First-principles data

BaPb5O6 in C2/m by HSE => average nearest-neighbor distance at the 6-coordinate Pb site 2.670 Å
Pb6SSe2Te3 in C2/m by r²SCAN => average nearest-neighbor distance at the 6-coordinate Pb site 3.162 Å
YNaPb2S4 in P2/m by HSE => average nearest-neighbor distance at the 6-coordinate Pb site 2.978 Å
CaPbP2O8 in C2/c by GGA-PBEsol => average nearest-neighbor distance at the 6-coordinate Pb site 2.176 Å